Calculated properties

A freestanding sheet of cobalt chloride (uniaxial ε = +1% along the shortest lattice translation) was studied in WC, where its E$_{vac}$ − E$_{CBM}$ equals 6.09 eV. A freestanding sheet of Sn$_2$NBr was studied in HSE06, where its IP equals 5.45 eV. NbMoS$_3$Se (space group #156) (at 1 GPa) was studied in PBE+D3(BJ), where its V/N equals 18.2 Å3/atom. Ba$_3$SrTa$_2$O$_9$ (space group #194) was studied in r2SCAN, where its harmonic mean of the directional hole effective masses equals 2.623 mₑ. TaSi3Ge4 (space group P-4m2) was studied in GFN1-xTB (tight binding), where its V/N equals 22.5 Å3/atom. PbSiGe$_2$ (space group #8) (P1 ordering, 50% unlike pairs) was studied in PBE, where its formation energy from the elements equals 0.24 eV/atom. LiCo$_3$O$_6$ (space group #12) ((001)-plane biaxial strain: -1%) was studied in PBEsol, where its V/N equals 9.6 Å3/atom. Sc3GaO6 (space group R3) (+3.6% uniaxial strain along [1-100], other dimensions held) was studied in LDA (remark: doubtful), where its effective mass of electrons equals 1.75 mₑ. Within optB88-vdW, ordered AlP$_{0.25}$As$_{0.75}$ (space group #160) is found to have a harmonic mean of the directional hole effective masses of 0.274 mₑ. ordered W$_{0.5}$Mo$_{0.5}$Te$_2$ (space group #187) (ε$_{biax}$ = +4.5% in the (0001) plane, all other strains zero) was studied in GLLB-SC, where its harmonic mean of the directional hole effective masses equals 1.180 mₑ. Hf$_2$RhGa (space group #47) was studied in PET-OMat-S (machine-learned potential) (remark: without LO-TO splitting), where its highest phonon wavenumber at q = 0 (without LO–TO splitting) equals 189 1/cm. Within HSE06@PBE, Cd$_2$GeSiN$_4$ (space group #4) is found to have a calculated band-gap energy of 2.55 eV. Bi2SbNi3O9 (space group C2/m) was studied in PBE+U, where its maximum site-projected spin moment equals 1.760 Bohr magnetons. Within revPBE, NiCoIn (space group #194) (at 16 GPa) is found to have a DOS near E$_F$ (about ±0.2 eV) of 1.065 states/eV per atom and a spin polarisation of the electronic states near the Fermi level of -33.73 %. SiO2 (space group Ima2) (-3.6% biaxial strain in the (001) plane) was studied in PET-MAD-S 1.6+D3(BJ) (machine-learned potential), where its E$_{strain}$ equals 15.80 meV per atom and its mean in-plane stress σ$_∥$ (positive = tensile) equals -3.829 GPa. Within PET-OMat-S+D3(BJ) (machine-learned potential), InGa2Al3As6 (space group Cm) (-1% biaxial strain in the (001) plane) is found to have a V/N of 23.4 Å3/atom.